DFT (r2SCAN) run on chalcopyrite CuBS2, uniaxial strain ∥ [110]: +0.5% (remark: without LO-TO splitting) finished: highest optical phonon frequency at Γ = 654 cm-1
DFT-PBEsol run on rock-salt CaTe, under biaxial strain of -3.6% in the (001) plane (remark: without LO-TO splitting) finished: highest optical phonon frequency at Γ = 205 cm-1
PET-OMat-S (machine-learned potential) run on MgSnSbBi (space group R3m, No. 160) (remark: without LO-TO splitting) finished: highest optical phonon frequency at Γ = 246 cm-1
hybrid DFT (HSE06) run on RhNi2Sn (space group P4/mmm, No. 123) (remark: without LO-TO splitting) finished: highest optical phonon frequency at Γ = 254 cm-1
DFT-PBEsol run on NaLiBe2Bi2 (space group P-3m1) (remark: without LO-TO splitting) finished: highest optical phonon frequency at Γ = 433 cm-1
DFT-PBEsol run on Y2SnS (space group R-3m, No. 166), lattice fixed to that of Y2GeS (remark: without LO-TO splitting) finished: highest optical phonon frequency at Γ = 296 cm-1
rVV10 run on H4GeNCl3 (space group R3), at 1 GPa (remark: doubtful: it relaxed to a cell whose proportions differ from the given one's by over 8%; without LO-TO splitting) finished: highest optical phonon frequency at Γ = 3272 cm-1
PET-OMat-S+D3(BJ) (machine-learned potential) run on ordered Zn0.25Hg0.75S0.75Te0.25 (space group Pmn21, No. 31) (remark: without LO-TO splitting) finished: highest optical phonon frequency at Γ = 298 cm-1
DFT-PBEsol run on RbBrCl2 (space group P63/mmc, No. 194) (remark: without LO-TO splitting) finished: highest optical phonon frequency at Γ = 306 cm-1
MACE-MPA-0 (machine-learned potential) run on HfZrTi2As2 (space group I4mm), at 2.5 GPa (remark: without LO-TO splitting) finished: highest optical phonon frequency at Γ = 311 cm-1
DFT-PBEsol run on WRuCo2 (space group I-4m2, No. 119) (remark: without LO-TO splitting) finished: highest optical phonon frequency at Γ = 226 cm-1
SOGGA run on AgMg2GaO4 (space group I-42m, No. 121), +3.38% [001]/[100] shear strain (remark: without LO-TO splitting) finished: highest optical phonon frequency at Γ = 631 cm-1
DFT (r2SCAN) run on Nb3Ni2 (space group I4/mmm, No. 139), lattice fixed to that of Nb3Pd2 (remark: without LO-TO splitting) finished: highest optical phonon frequency at Γ = 177 cm-1
DFT-PBEsol run on Sr4NBiO (space group I4mm, No. 107) (remark: without LO-TO splitting) finished: highest optical phonon frequency at Γ = 376 cm-1
DFT (r2SCAN) run on ZnPt2In (space group Pmm2, No. 25), lattice fixed to that of MgPt2In (remark: without LO-TO splitting) finished: highest optical phonon frequency at Γ = 170 cm-1
PET-MAD-S 1.6+D3(BJ) (machine-learned potential) run on Cd4Hg3S6Se (space group R3m, No. 160), under 1 GPa pressure (remark: without LO-TO splitting) finished: highest optical phonon frequency at Γ = 305 cm-1
DFT (r2SCAN) run on Pb5S4Te (space group R-3m), -2% biaxial strain in the (11-20) plane (remark: without LO-TO splitting) finished: highest optical phonon frequency at Γ = 238 cm-1
rVV10 run on NbTe2Cl2 (space group C2/m) (remark: without LO-TO splitting) finished: highest optical phonon frequency at Γ = 260 cm-1
PET-MAD-S 1.6 (machine-learned potential) run on InAl2GaAsBi3 (space group Pm, No. 6), under 2 GPa pressure (remark: without LO-TO splitting) finished: highest optical phonon frequency at Γ = 327 cm-1
PET-OMAD-S (machine-learned potential) run on LaInSi2 (space group P-3m1, No. 164), under biaxial strain of -4.5% in the (11-20) plane (remark: without LO-TO splitting) finished: highest optical phonon frequency at Γ = 352 cm-1
HISS run on RuRhCdSn (space group F-43m, No. 216) (remark: without LO-TO splitting) finished: highest optical phonon frequency at Γ = 205 cm-1
DFT-PBEsol run on ordered Mg0.5Cd0.5GeP2 (space group I-4, No. 82), lattice fixed to that of MgCdSi2P4 (remark: without LO-TO splitting) finished: highest optical phonon frequency at Γ = 410 cm-1
N12 run on Mg2Pd3Zn (space group P4/mmm, No. 123) (remark: without LO-TO splitting) finished: highest optical phonon frequency at Γ = 280 cm-1
DFT (r2SCAN) run on FrRb2TaO4 (space group I-42m, No. 121) (remark: without LO-TO splitting) finished: highest optical phonon frequency at Γ = 832 cm-1